Simulation summary

At the GGA-PBEsol level, GePb3 (P-4m2) (at 3 GPa) (remark: doubtful) shows a mean Fermi velocity of 6.324 10⁵ m/s. According to rVV10, a two-dimensional structure of TiSnS4 (remark: doubtful: the gap is so narrow that the bands may be crossed or inverted) has a computed smallest direct gap of 0.673 eV.